Computed values

Formula  Symmetry  System  Method  Mean outward relaxation of the nearest neighbours around the defect [Å]  Largest atomic shift in the host crystal [Å]
tetragonal Nb₂Mo₃  P4/mmm, tetragonal  neutral missing molybdenum atom (v_{Mo}) (site 2 of 4), 40-atom host supercell  r²SCAN  -0.019  0.023